Calculated properties

Calculations on N-site C (site 1 of 2) in BN (P-6m2, no. 187) (1 in 18) with rev-vdW-DF2 yield a lattice constant a of 2.522 Å, a lattice constant c of 6.456 Å, a mean distance from the doped site to its 3 nearest neighbours of 1.506 Å and a change in volume per atom of 0.495 %.

With PBE, we obtain for the (100) face of PtGe2 (Pnnm, no. 58) (5.8 Å film) a density of states within about 0.2 eV of the Fermi level of 0.627 states/eV per atom.

Calculations on O substituting for N (site 3 of 3) in Hf4ZrN5 (Immm) (20% O) with rSCAN yield a density of states within about 0.4 eV of the Fermi level of 0.336 states/eV per atom.

Calculations on a neutral W vacancy in WCrO4 (P-421m, no. 113) (24-atom cell) with r²SCAN (remark: doubtful: the average over energy may be far from the value at the Fermi level itself, and can even change the other way) yield a density of states within about 0.4 eV of the Fermi level of 0.097 states/eV per atom and a spin polarisation near the Fermi level of -82.31 %.

With PBEsol, we obtain for a (11-20) slab of Ga2NAs (about 7 Å thick (on the ordered crystal's own axes), with P for the outermost As) an electron affinity of 4.5 eV.

Calculations on the (110) surface of LiMg2Ga (Fm-3m) (9.2 Å film) with LDA yield a surface energy of 0.7 J/m².

Calculations on Cd-site Al (site 2 of 4) in ordered Cd0.8Zn0.2S0.6Se0.4 (R3m, no. 160) (8.33% Al) with HSE06 yield a calculated widest gap near the Fermi level of 1.301 eV and a calculated gap between filled and empty levels of 0.000 eV.

With r²SCAN, we obtain for diamond-cubic Ge (Fd-3m, no. 227) a shear modulus (Hill average) of 54.66 GPa, a Young's modulus (Hill average) of 130.7 GPa, an elastic constant C11 of 126.6 GPa, an elastic constant C12 of 44.13 GPa, an elastic constant C44 of 66.02 GPa and a Poisson's ratio (Hill average) of 0.196. As measured, it has a shear modulus of 54.6 GPa, a Young's modulus of 141 GPa (orientation average), a C11 of 128.53 GPa (single crystal, 293 K, high purity), a C12 of 48.3 GPa (single crystal, 298 K), a C44 of 67 GPa (cubic, single crystal, 298 K, adiabatic) and a Poisson's ratio of 0.27 (298 K).

With PBE, we obtain for the (110) face of rock-salt InN (6.7 Å film) a density of states within about 0.2 eV of the Fermi level of 0.203 states/eV per atom.

Calculations on a 2D sheet of ordered W0.5Mo0.5Te2 (Pm, no. 6) (2 layers) with optB88-vdW yield a density of states at the Fermi level of 0.185 states/eV per atom.

With revPBE+D3(BJ), we obtain for the (010) face of ordered AlP0.4As0.6 (Cm, no. 8) (7.9 Å film) an ionization potential of 5.4 eV.

With PBE, we obtain for ordered CdSe0.25S0.75 (P-43m, no. 215) an elastic Debye temperature of 206.7 K.